DFT results

Task: estimate the MACE-MPA-0 (machine-learned potential) result for BaSrSnTiO6 [Pmmm, No. 47] (remark: doubtful: the cell and its end members may not have kept one structure).
Answer: ΔH_mix relative to Ba2SnTiO6 (P4/mmm) and Sr2SnTiO6 (P4/mmm) 2.776 meV per atom